Calculated properties

With GGA-PBEsol, we obtain for the (10-10) surface of ScAlN2 (space group R-3m) (5.3 Å film) a mean distance to the nearest neighbour of 1.902 Å, a distance between the film's outermost nuclei of 5.865 Å and a shortest distance between two atoms of 1.784 Å.
Calculations on tetragonal HfGeSi4N8 (space group I-4) with GGA-PBEsol yield a calculated widest gap near the Fermi level of 2.461 eV and a calculated gap between filled and empty levels of 2.461 eV.
With GGA-PBE, we obtain for a (11-20)-oriented surface of trigonal AgCuI2 (space group P3m1) (6.5 Å film) (remark: doubtful: it includes the strain energy of another functional's geometry) a surface energy of 0.0 J/m2.
Calculations on rhombohedral Na2TaNbO6 (space group R3) with MACE-MPA-0 (machine-learned potential) yield an elastic constant C44 of 47.42 GPa, a highest zone-centre vibration of the computed cell of 906.0 cm⁻¹, a Poisson's ratio (Hill average) of 0.278, a longitudinal speed of sound in a polycrystal of 5.806 km/s, a transverse speed of sound in a polycrystal of 3.219 km/s and an elastic Debye temperature of 461.1 K.
Calculations on a (111)-oriented surface of cubic TaAg3 (space group Pm-3m) (7.2 Å film) with EAM (force field) yield a surface energy of 1.1 J/m2.
With GGA-PBE, we obtain for a (11-20)-oriented surface of trigonal ordered Ga0.5In0.5Sb (space group P3m1) (9.1 Å film) a mean distance to the nearest neighbour of 2.724 Å, a distance between the film's outermost nuclei of 7.628 Å and a shortest distance between two atoms of 2.655 Å.
Calculations on the Cu_Ni defect (site 6 of 6) in monoclinic PtNi3Ge2Si2 (space group Pm) (16.7% Cu) with GGA-PBE yield a density of states within about 0.4 eV of the Fermi level of 0.350 states/eV per atom.
Calculations on a (110)-oriented surface of chalcopyrite copper gallium diselenide (8.0 Å film) with rev-vdW-DF2 (remark: doubtful: it includes the strain energy of another functional's geometry) yield a surface energy of 0.5 J/m2.
With r²SCAN, we obtain for a (101)-oriented surface of tetragonal MoCo (space group P4/mmm) (8.5 Å film) (remark: doubtful: it includes the strain energy of another functional's geometry) a surface energy of 2.9 J/m2.
Calculations on rhombohedral TiSn3O8 (space group R-3) with MACE-MPA-0 (machine-learned potential) (remark: doubtful: the cell and its end members may not have kept one structure) yield an energy of mixing from SnO2 and TiO2 in the Pa-3 structure of 1.427 meV/atom.
With GGA-PBEsol, we obtain for a (100)-oriented surface of orthorhombic zirconium monogermanide (ZrGe) (space group Pnma) (3.5 Å film) a work function of 3.3 eV.
Calculations on cubic ordered Ta0.25Nb0.75C (space group Pm-3m) with DFT-LDA (remark: doubtful) yield a density of states within about 0.4 eV of the Fermi level of 0.337 states/eV per atom.
Calculations on trigonal HfMoC (space group P3m1) with GGA-PBE yield a formation energy of -0.5 eV/atom.
Calculations on the Ge_Si (q = 0) defect (site 7 of 7) in trigonal Sn2Ge3Si7 (space group P3m1) (36-atom cell, from the pure elements) with DFT-LDA (remark: doubtful: it includes the strain energy of another functional's geometry) yield a formation energy of -0.1 eV.
Calculations on a (001)-oriented surface of B1 hafnium nitride (13.6 Å film) with revPBE (remark: doubtful: it includes the strain energy of another functional's geometry) yield a surface energy of 1.4 J/m2.
With GGA-PBE, we obtain for a (110)-oriented surface of monoclinic In6Sn (space group C2/m) (9.7 Å film) a work function of 3.9 eV.